DFT results

K2Zn3Sn2Sb6 [I-43m], temperature: 600, bands: hse06, carriers: holes, doping: 19 by r²SCAN's bands fitted to HSE06's (with spin-orbit coupling) -> HSE06 band gap of the underlying bands, including spin–orbit coupling 0.79 eV
GeSi [P3₁12, trigonal] by r²SCAN+rVV10 -> bulk modulus B 78 GPa
HgGaAlSiAs4 [I-4] by r²SCAN+rVV10 -> formation enthalpy -0.28 eV atom⁻¹
ZnGaAsS [Pmm2, orthorhombic], wavelength: 530, thickness: 600, diameter: 10, bias: 0.5, gap: HSE06, bands: semilocal by a photodiode's simulation (drift-diffusion, with HSE06's gap and AMSET on r²SCAN's bands) -> photodiode cut-off frequency 68.32 GHz, quantum efficiency at a wavelength of 530 nm 80 %, efficiency-bandwidth product 54.64 GHz, saturation photocurrent density 12089.0 A/cm²
Ba₂CaZn₂As₂F₄ [I4/mmm, tetragonal], gap: G0W0, wavelength: 193, thickness: 500 by an independent-particle absorption spectrum (r²SCAN, shifted to G0W0's gap) -> calculated blueshift of the optical absorption onset from the electronic band gap 1.38 eV, 193 nm refractive index 1.38, Δn at 193 nm 0.172
211 MAX phase vanadium aluminum carbide, (10-10) surface plane by r²SCAN -> WF 4.31 eV
AgGaGeSiAs₄ [I-4, tetragonal] by r²SCAN -> formation enthalpy -0.11 eV atom⁻¹
IrAl5As4Te2 [P42/mmc] by r²SCAN -> magnetization M 0.00 Bohr magnetons per atom